MoGeP [P4/nmm] / vdW-DF-cx / electronic density of states near the Fermi level (within about 0.2 eV) 0.782 states/eV per atom
In2AlBAs4 [Amm2] / mBEEF / E_f -0.15 eV atom⁻¹
CsRb2At3 [P-3m1], (0001)-plane biaxial strain: +0.5% / DFT (PBEsol) / lowest optical-branch frequency at the BZ center (negative for an imaginary mode) 29.83 cm⁻¹ / direction-averaged optical dielectric constant 3.170 / static refractive index n(0) averaged over directions 1.780 / birefringence n∥ − n⊥ relative to the optic axis 0.002
Mg2In2O5 [R3m], under uniaxial strain of -1.5% in the [0001] direction / DFT (r2SCAN) / lattice parameter a 3.461 Å / length of lattice vector c 33.35 Å / mass density 5.157 g/cm³ / mean nearest-neighbour distance 2.011 Å / d_min(Mg–first shell) 1.938 Å / maximum first-shell Mg–neighbour separation r_max 2.060 Å
zinc-blende CdS [F-43m], +4.5% shear strain between [110] and [001] / r²SCANh / calculated Eg 2.01 eV [measured: unstrained CdS (sphalerite, F-43m): band gap = 2.4 eV]
HfSi3C4 [R3m] / DFT (r2SCAN) / cell volume per atom 11.7 Å³/atom
CaCuPN [P4/nmm] / DFT (r2SCAN) / mass density 4.330 g/cm³ / mean nearest-neighbour distance 1.983 Å / lattice parameter a 3.719 Å / length of lattice vector c 8.240 Å / average distance from the Cu site to its 4 nearest neighbors 2.296 Å
In2Al5As4P3 [R3m], -0.5% biaxial strain in the (0001) plane / DFT (PBEsol) (remark: doubtful) / static dielectric constant ε0 12.1
SrMgAl2Ge2 [P-3m1] / hybrid DFT (HSE06) (remark: doubtful: it includes the strain energy of another functional's geometry) / E_f -0.29 eV atom⁻¹
NS2O [P-1] / r²SCAN+D3(BJ) (remark: without LO-TO splitting) / ω_max(Γ) 1198 cm⁻¹
NbCo2Cu [Fm-3m], (001)-plane biaxial strain: +1.5% / DFT (LDA) / electronic density of states near the Fermi level (within about 0.2 eV) 0.362 states/eV per atom / average band velocity magnitude at EF 3.689 10⁵ m/s / strain energy per atom 1.577 meV atom⁻¹ / mean biaxial stress (tension positive) 2.028 GPa
RbLi2ScAs2 [P-3m1] / MACE-MPA-0 (machine-learned potential) / incompressibility 34 GPa
ZrIrAl [P63/mmc] / vdW-DF-C09 (remark: doubtful: it includes the strain energy of another functional's geometry) / E_f -0.72 eV atom⁻¹
TbCuP2 [I-4m2] / DFT (PBEsol) / mass density 6.935 g/cm³ / mean nearest-neighbour distance 2.412 Å / lattice parameter a 3.819 Å / length of lattice vector c 9.339 Å / average distance from the Tb site to its 12 nearest neighbors 2.953 Å
LiCaCO3F [P-6m2] / DFT (PBEsol) / average electron effective mass 0.76 mₑ
YSF [Pnma] / DFT (LDA) (remark: doubtful: it includes the strain energy of another functional's geometry) / E_f -3.20 eV atom⁻¹
PtS [P42/m] / GFN1-xTB (tight binding) (remark: without LO-TO splitting) / ω_max(Γ) 371 cm⁻¹
C15 HfCr2 / HISS / calculated Eg 0.00 eV
LaAu2ZnGa [I-4m2] / PET-OMat-S (machine-learned potential) (remark: doubtful: it relaxed to a cell whose proportions differ from the given one's by over 8%) / C44 25.91 GPa / Poisson's ratio νH in the Hill approximation 0.415 / aggregate compressional wave velocity VP 3.164 km/s / polycrystalline transverse sound velocity 1.206 km/s / θD from the mean sound velocity 146.4 K
Na3HF2 [Immm], under uniaxial strain of -1.6% in the [001] direction / DFT (PBEsol) (remark: without LO-TO splitting) / ω_max(Γ) 798 cm⁻¹
In2P2S2Te5Se [P1] / hybrid DFT (HSE06) / calculated Eg 1.43 eV
Li2SrGeS4 [I-42m] / DFT (PBEsol) / mass density 3.078 g/cm³ / mean nearest-neighbour distance 2.382 Å / lattice parameter a 6.523 Å / length of lattice vector c 7.668 Å / average distance from the Sr site to its 8 nearest neighbors 3.106 Å [measured: density = 3.027 g/cm³ (tetragonal, calculated from X-ray cell), a = 6.542, c = 7.751 Å (tetragonal)]
YTeBr [P4/nmm] / DFT (r2SCAN) / calculated Eg 1.09 eV
Ag, (111)-plane biaxial strain: +3%, cell clamped out of plane / DFT (r2SCAN) / electronic density of states near the Fermi level (within about 0.2 eV) 0.268 states/eV per atom / average band velocity magnitude at EF 14.51 10⁵ m/s / isotropically averaged Drude plasma energy 9.119 eV / ab-plane unscreened plasma frequency 9.084 eV / ωp ∥ c 9.189 eV / direction-averaged ρλ 8.815 10⁻¹⁶ Ω m² [measured: unstrained Ag (Fm-3m): plasma energy = 9.2 eV (Drude fit with constant interband permittivity), plasma energy = 9 eV (approximate, Drude plasma energy), plasma energy = 9.1 eV (Drude, interband term separate)]